DFT results

Crystal & Case & Method & Remark & Result \\
\hline
a-HfO2 functionalized with OH at 6.7 groups/nm² & surface O atom (bonded to H and Hf, and to Zr of the adsorbate; 1.5 Å below the adsorbate-free surface's top heavy atom) beside the adsorbed product of the step O-H* + ZrCl4 → O-ZrCl3* + HCl, adsorbate coverage of 0.84 per nm² & PBEsol ΔSCF on r²SCAN+rVV10 geometries & its lab check passed, but had no case like this; one small patch, and a learned potential made the glass; the product may have lower forms & core-level O 1s binding energy (from the vacuum level of the adsorbate-free surface, calibrated to one measured line) 536.47 eV; core-level O 1s binding-energy shift (relative to the substrate's own line) 1.96 eV \\
bare (111)-oriented iridium surface & O atom (in C2CoNO3; bonded to N) of reacted Co(CO)3(NO) (split into C2CoNO3 (on Ir) and CO (on Ir)), adsorbate coverage of 0.98 per nm² & r²SCAN ΔSCF on r²SCAN+rVV10 geometries & its lab check passed, but had no case like this; other products may be lower & core-level O 1s binding energy (from the Fermi level, calibrated to one measured line) 531.30 eV \\
(001)-oriented monoclinic HfO2 between (001)-oriented Ti3AlC electrodes & O atom (bonded to 1 Al at 1.82 Å and 2 Hf at 2.06 to 2.10 Å; bonded to the added Al; 1.8 Å into the monoclinic HfO2(001) from the electrode's outer plane) at Al on Ti's site (in the electrode's outer plane) in a stack & PBEsol ΔSCF on r²SCAN geometries & atoms' shifts narrowly missed their lab check; one small model of the interface; the stack's own moments are left out; the oxide's binding energies are probably too high & core-level O 1s binding energy (from the Fermi level, calibrated to one measured line) 531.20 eV \\
clean m-ZrO2(-111) & surface O atom (bonded to Zr, and to C of the adsorbate; 0.5 Å above the adsorbate-free surface's top heavy atom) beside reacted CF2 (split into CF (on O and Zr) and F (on Zr)), adsorbate coverage of 0.75 per nm² & r²SCAN ΔSCF on r²SCAN+rVV10 geometries & its lab check passed, but had no case like this; other products may be lower & core-level O 1s binding energy (from the vacuum level of the adsorbate-free surface, calibrated to one measured line) 537.76 eV; core-level O 1s binding-energy shift (relative to the substrate's own line) 2.61 eV; initial-state part of the O 1s shift (relative to the substrate's own line) 1.41 eV; final-state (screening) part of the O 1s shift (relative to the substrate's own line) 1.20 eV \\
α-cristobalite SiO2(101) with 4.9 OCH3 per nm² & surface O atom (bonded to C and Si, and to Hf of the adsorbate; 0.8 Å below the adsorbate-free surface's top heavy atom) beside intact adsorbed HfCl4, coverage 0.61 per nm² & r²SCAN ΔSCF on r²SCAN+rVV10 geometries & its lab check passed, but had no case like this & core-level O 1s binding energy (from the vacuum level of the adsorbate-free surface, calibrated to one measured line) 538.08 eV; core-level O 1s binding-energy shift (relative to the substrate's own line) 1.23 eV; initial-state part of the O 1s shift (relative to the substrate's own line) 1.38 eV; final-state (screening) part of the O 1s shift (relative to the substrate's own line) -0.15 eV \\
Mo(110), with half a layer of O in threefold hollows (2×1) & O atom (bonded to C, and to 2 Mo of the surface; one of 2 alike) of intact adsorbed tricarbonyl(1,3-cyclohexadiene)ruthenium, coverage 0.89 per nm² & PBEsol ΔSCF on r²SCAN+rVV10 geometries & its lab check passed, but had no case like this; a bond of the surface opens & core-level O 1s binding energy (from the Fermi level, calibrated to one measured line) 531.66 eV \\
Si0.5Ge0.5(100) with Si–OH and Ge–H on every dimer, alternating sides along the dimer row & surface O atom (bonded to Si, and to Hf of the adsorbate; level with the adsorbate-free surface's top heavy atom) beside reacted Hf(NMe2)4 (turned into C8H25HfN4 (with H from the slab, on O)), adsorbate coverage of 0.82 per nm² & r²SCAN ΔSCF on r²SCAN+rVV10 geometries & its lab check passed, but had no case like this; one random arrangement of the alloy; other products may be lower & core-level O 1s binding energy (from the vacuum level of the adsorbate-free surface, calibrated to one measured line) 534.82 eV \\
chlorinated α-Al2O3(0001), with 5.1 terminal Cl and 5.1 bridging OH per nm² & surface O atom (bonded to 3 Al, and to Zr of the adsorbate; 2.4 Å below the adsorbate-free surface's top heavy atom) beside the adsorbed product of the step O-H* + Zr(NMe2)4 → O-Zr(NMe2)3* + HNMe2, coverage 0.73 per nm² & HSE06 ΔSCF on r²SCAN+rVV10 geometries & its lab check passed, but had no case like this; the product may have lower forms & core-level O 1s binding energy (from the vacuum level of the adsorbate-free surface, calibrated to one measured line) 538.18 eV; core-level O 1s binding-energy shift (relative to the substrate's own line) 0.10 eV \\
bare β-Ga2O3(010) & surface O atom (bonded to 2 Ga, and to Ga of the adsorbate; 0.4 Å above the adsorbate-free surface's top heavy atom) beside reacted GaEt3 (split into C4H10Ga (on O) and C2H5 (on Ga)), coverage 0.73 per nm² & HSE06 ΔSCF on r²SCAN+rVV10 geometries & its lab check passed, but had no case like this; the surface is metastable, as it has a lower form; other products may be lower & core-level O 1s binding energy (from the vacuum level of the adsorbate-free surface, calibrated to one measured line) 537.18 eV; core-level O 1s binding-energy shift (relative to the substrate's own line) 0.89 eV \\
bare rutile SnO2(110) & surface O atom (bonded to 2 Sn, and to Mo of the adsorbate; 0.2 Å above the adsorbate-free surface's top heavy atom) beside reacted MoF6 (split into F5Mo (on O and Sn) and F (on Sn)), coverage 0.78 per nm² & r²SCAN ΔSCF on r²SCAN+rVV10 geometries & its lab check passed, but had no case like this; other products may be lower; less sure, as electrons probably drifted into a level that the hole pulls down & core-level O 1s binding energy (from the vacuum level of the adsorbate-free surface, calibrated to one measured line) 538.25 eV; core-level O 1s binding-energy shift (relative to the substrate's own line) 1.31 eV; final-state (screening) part of the O 1s shift (relative to the substrate's own line) -0.25 eV \\
amorphous Si2N2O terminated with 1.7 NH2, 3.4 OH and 3.4 NH per nm² & O atom (bonded to C, and to Si of the surface; accepting an H bond from O) of intact adsorbed butanal, adsorbate coverage of 0.85 per nm² & r²SCAN ΔSCF on r²SCAN+rVV10 geometries & its lab check passed, but had no case like this; one small patch, and a learned potential made the glass; the surface is metastable, as it has a lower form & core-level O 1s binding energy (from the vacuum level of the adsorbate-free surface, calibrated to one measured line) 536.93 eV; core-level O 1s binding-energy shift (relative to the substrate's own line) 0.58 eV; initial-state part of the O 1s shift (relative to the substrate's own line) 0.37 eV; final-state (screening) part of the O 1s shift (relative to the substrate's own line) 0.21 eV \\
clean (100) surface of MgO & surface O atom (bonded to 5 Mg, and to Al of the adsorbate; 0.3 Å above the adsorbate-free surface's top heavy atom) beside intact adsorbed AlEt3, adsorbate coverage of 0.71 per nm² & r²SCAN ΔSCF on r²SCAN+rVV10 geometries & its lab check passed, but had no case like this & core-level O 1s binding energy (from the vacuum level of the adsorbate-free surface, calibrated to one measured line) 534.70 eV; core-level O 1s binding-energy shift (relative to the substrate's own line) 0.83 eV; initial-state part of the O 1s shift (relative to the substrate's own line) 1.04 eV; final-state (screening) part of the O 1s shift (relative to the substrate's own line) -0.21 eV \\